With DFT-r2SCAN, we obtain for ZnGe2P (Pmm2) a perceptual lightness L* of 65, an a* (CIELAB colour) of 0.00, a CIE 1976 b* coordinate of -1 and a chroma in the CIE L*a*b* colour space of 1.
Calculations on Ba2Ni9B6 (R-3c) with DFT-r2SCAN yield a perceptual lightness L* of 75, an a* (CIELAB colour) of 0.00, a CIE 1976 b* coordinate of 4 and a chroma in the CIE L*a*b* colour space of 4.
With DFT-r2SCAN, we obtain for PdAg3 (Pmmn) a perceptual lightness L* of 78, an a* (CIELAB colour) of 3, a CIE 1976 b* coordinate of 1 and a chroma in the CIE L*a*b* colour space of 4.
With DFT-r2SCAN, we obtain for BaAg2Ga5 (Immm) a perceptual lightness L* of 86, an a* (CIELAB colour) of 0.00, a CIE 1976 b* coordinate of 0.00 and a chroma in the CIE L*a*b* colour space of 0.00.
With DFT-r2SCAN, we obtain for Sc4Ru2PdSn (R-3m) a perceptual lightness L* of 71, an a* (CIELAB colour) of -2, a CIE 1976 b* coordinate of 0.00 and a chroma in the CIE L*a*b* colour space of 2.
Calculations on Th2RuPt3Si4 (P-4m2) with DFT-r2SCAN yield a perceptual lightness L* of 76, an a* (CIELAB colour) of -1, a CIE 1976 b* coordinate of 2 and a chroma in the CIE L*a*b* colour space of 2.
With DFT-r2SCAN, we obtain for TaIr3In2 (P4/mmm) a perceptual lightness L* of 78, an a* (CIELAB colour) of 1, a CIE 1976 b* coordinate of 4 and a chroma in the CIE L*a*b* colour space of 4.
Calculations on Y2AlB2 (Cmmm) with DFT-r2SCAN yield a perceptual lightness L* of 73, an a* (CIELAB colour) of -1, a CIE 1976 b* coordinate of -2 and a chroma in the CIE L*a*b* colour space of 2.
Calculations on HfCo6Ge6 (P6/mmm) with DFT-r2SCAN yield a perceptual lightness L* of 74, an a* (CIELAB colour) of -1, a CIE 1976 b* coordinate of 0.00 and a chroma in the CIE L*a*b* colour space of 1.
With DFT-r2SCAN, we obtain for MgPd6As2 (C2/m) a perceptual lightness L* of 80, an a* (CIELAB colour) of 1, a CIE 1976 b* coordinate of 7 and a chroma in the CIE L*a*b* colour space of 7.
With DFT-r2SCAN, we obtain for Zn7Al (I4/mmm) a perceptual lightness L* of 95, an a* (CIELAB colour) of 3, a CIE 1976 b* coordinate of 12 and a chroma in the CIE L*a*b* colour space of 12.
With r2SCAN+rVV10, we obtain for Ag4SiTe5 (I4) a perceptual lightness L* of 66, an a* (CIELAB colour) of 3, a CIE 1976 b* coordinate of 1 and a chroma in the CIE L*a*b* colour space of 3.
Calculations on CaNiZnSi2 (I-4m2) with DFT-r2SCAN yield a perceptual lightness L* of 69, an a* (CIELAB colour) of -2, a CIE 1976 b* coordinate of -6 and a chroma in the CIE L*a*b* colour space of 6.
With DFT-r2SCAN, we obtain for Hf2Co3Zn (R-3m) a perceptual lightness L* of 80, an a* (CIELAB colour) of 1, a CIE 1976 b* coordinate of 0.00 and a chroma in the CIE L*a*b* colour space of 1.
Calculations on Mg2PdAu2 (C2/m) with DFT-r2SCAN yield a perceptual lightness L* of 87, an a* (CIELAB colour) of -1, a CIE 1976 b* coordinate of 13 and a chroma in the CIE L*a*b* colour space of 13.
With DFT-r2SCAN, we obtain for TaMo6 (I4/mmm) a perceptual lightness L* of 82, an a* (CIELAB colour) of 1, a CIE 1976 b* coordinate of 1 and a chroma in the CIE L*a*b* colour space of 2.
Calculations on CrMnCoGe (F-43m) with DFT-r2SCAN yield a perceptual lightness L* of 80, an a* (CIELAB colour) of -5, a CIE 1976 b* coordinate of 6 and a chroma in the CIE L*a*b* colour space of 7.
Calculations on HfTiCuAu (P4mm) with DFT-r2SCAN yield a perceptual lightness L* of 81, an a* (CIELAB colour) of -4, a CIE 1976 b* coordinate of 2 and a chroma in the CIE L*a*b* colour space of 4.
With DFT-r2SCAN, we obtain for CeRu2Al10 (Cmcm) a perceptual lightness L* of 80, an a* (CIELAB colour) of -1, a CIE 1976 b* coordinate of 2 and a chroma in the CIE L*a*b* colour space of 2.
Calculations on La5RuPb3 (P6_3/mcm) with DFT-r2SCAN yield a perceptual lightness L* of 76, an a* (CIELAB colour) of 1, a CIE 1976 b* coordinate of 0.00 and a chroma in the CIE L*a*b* colour space of 1.
With r2SCAN+rVV10, we obtain for Ba3PdP4 (Immm) a perceptual lightness L* of 63, an a* (CIELAB colour) of 3, a CIE 1976 b* coordinate of 1 and a chroma in the CIE L*a*b* colour space of 3.
With DFT-r2SCAN, we obtain for LaIrAsO (P4/nmm) a perceptual lightness L* of 67, an a* (CIELAB colour) of -8, a CIE 1976 b* coordinate of -1 and a chroma in the CIE L*a*b* colour space of 8.
With r2SCAN+rVV10, we obtain for SrAuBi2 (Cmcm) a perceptual lightness L* of 77, an a* (CIELAB colour) of 0.00, a CIE 1976 b* coordinate of 0.00 and a chroma in the CIE L*a*b* colour space of 0.00.
With DFT-r2SCAN, we obtain for Hf2TiZn5 (I4/mmm) a perceptual lightness L* of 78, an a* (CIELAB colour) of 3, a CIE 1976 b* coordinate of 2 and a chroma in the CIE L*a*b* colour space of 4.